Calculated properties

Formula	Symmetry	Functional	Total magnetic moment per atom [μB per atom]
γ-LiBO2	-	rev-vdW-DF2	0.00
RuTe2	Pa-3	r2SCAN+rVV10	0.00
Ca2LaRuO6	P21	r²SCAN	0.00
K5Na3S4	I-42m	r²SCAN	0.00
monoclinic Li2TiO3	-	r²SCAN	0.00
K2CuP	Cmcm	HSE06	0.00
Rb9K28Cl37	P-4m2	r2SCAN+rVV10	0.00
KYMgTe3	Cmcm	r²SCAN	0.00
Lu3O4Cl	Cmcm	r²SCAN	0.00
KNi4BeAs2	P4/mmm	PBEsol	0.00
K2Fe3O6	P-1	r2SCAN+U	0.36
Co3Pd	Pm-3m	r²SCAN	1.52
NSF	P1	r2SCAN+D4	0.00
Cu2ZnB2S5	C2	HSEsol	0.00
BaCaAs	I4/mmm	r2SCAN+rVV10	0.00
BaSr2Cl6	I4/mmm	r²SCAN	0.00